Simulation summary

VOF (vanadium(III) oxyfluoride) in Pnma by r2SCAN+U -> shear modulus of elasticity 49 GPa, elastic modulus 127 GPa
MgPb4SeS4 in I4/m by r2SCAN+rVV10 -> shear modulus of elasticity 27 GPa, elastic modulus 68 GPa
TiCu2Gd2La2O10 in P21/c by r2SCAN+U -> shear modulus of elasticity 68 GPa, elastic modulus 176 GPa
SnAuPt4Y5Sb4 in I-4 by r²SCAN -> shear modulus of elasticity 49.2 GPa, elastic modulus 127 GPa
Ni2BeSi in Fm-3m by GGA-PBEsol -> shear modulus of elasticity 78 GPa, elastic modulus 210 GPa
NiMg2O3 in C2/m by r2SCAN+U -> shear modulus of elasticity 126 GPa, elastic modulus 307 GPa
Au3SrBa in Cmcm by r²SCAN -> shear modulus of elasticity 18 GPa, elastic modulus 49 GPa
HgOs5Hf6 in P4/mmm by GGA-PBEsol -> shear modulus of elasticity 98 GPa, elastic modulus 253 GPa
SrCu2O3 in Cmmm by r2SCAN+U -> shear modulus of elasticity 52 GPa, elastic modulus 134 GPa
ordered Ge0.5Si0.5As in Cm by r2SCAN+rVV10 -> shear modulus of elasticity 24 GPa, elastic modulus 57 GPa
Hf4NaS7 in R3m by r2SCAN+rVV10 -> shear modulus of elasticity 26 GPa, elastic modulus 66 GPa
In3Zr5B in P63/mcm by GGA-PBEsol -> shear modulus of elasticity 64 GPa, elastic modulus 160 GPa
Mn3Te in Pmmn by r²SCAN -> shear modulus of elasticity 19 GPa, elastic modulus 46 GPa
NaBiSe2 in P41212 by r2SCAN+rVV10 -> shear modulus of elasticity 21 GPa, elastic modulus 51 GPa
1T-tantalum diselenide in P-3m1 by DFT-LDA -> shear modulus of elasticity 37 GPa, elastic modulus 89 GPa
GeSe2S8O18F6 in P-1 by r2SCAN+D4 -> shear modulus of elasticity 7 GPa, elastic modulus 17 GPa
TlAsO3 in P21/c by r²SCAN -> shear modulus of elasticity 7 GPa, elastic modulus 20 GPa
BeMgS2 in P41212 by r²SCAN -> shear modulus of elasticity 24 GPa, elastic modulus 65 GPa
CoReY in Imma by r²SCAN -> shear modulus of elasticity 56 GPa, elastic modulus 148 GPa
CsAsP2O7 in C2 by r²SCAN -> shear modulus of elasticity 11 GPa, elastic modulus 29 GPa
ZnTeO3 (zinc tellurite) in Pbca by r2SCAN+rVV10 -> shear modulus of elasticity 29 GPa, elastic modulus 75 GPa
alpha-Pb3V2O8 in C2 by r2SCAN+U -> shear modulus of elasticity 22 GPa, elastic modulus 56 GPa
IrSb in P63/mmc by GGA-PBEsol -> shear modulus of elasticity 65 GPa, elastic modulus 174 GPa
LuS2 in C2/m by r²SCAN -> shear modulus of elasticity 25 GPa, elastic modulus 63 GPa